With DFT-r2SCAN, we obtain for PdLaSi (I41md) a density of states within about 0.4 eV of the Fermi energy of 0.594 states/eV per atom.

With DFT-PBEsol, we obtain for HfFeIr2Ni2Ga2 (P-4m2) a density of states within about 0.4 eV of the Fermi energy of 0.616 states/eV per atom, a spin polarisation near the Fermi level of -41.76 % and a max. atomic spin moment ms of 2.436 Bohr magnetons.

With rMS-RPBEl, we obtain for Cu substituting for Au in Ti4AuC2As (P-6m2) (1 in 4) a density of states within about 0.4 eV of the Fermi energy of 0.622 states/eV per atom.

Calculations on Ta incorporated on the Hf sublattice (TaHf) (site 1 of 3) in ordered Hf0.6Ti0.4Se1.8Te0.2 (P3m1) (1 of 9 replaced) with rVV10 yield a density of states within about 0.4 eV of the Fermi energy of 0.335 states/eV per atom.